DFT results

Formula; Symmetry; Case; Theory; Volume per atom [Å³ per atom]
Cs2SnBr2I4; Imm2; +1.6% uniaxial strain along [001]; DFT (PBE); 46.3
rhombohedral Sn3Si; R3m, #160; -; PET-MAD-S 1.6 (machine-learned potential); 31.3